Computed values

Crystal & Case & Theory & Remark & (+2/+1) charge transition level above the VBM [eV] & (+2/+1) charge transition level below the CBM [eV] \\
\hline
4H-SiC & P_C–P_Si complex, on the hexagonal site of C and the quasi-cubic site of Si, net spin 0 μB at charge +2 and 1 μB at charge +1 & HISS & one charge is never the lowest (negative U); the pair isn't bound at some charges; this method missed its lab check & 2.88 & 0.80 \\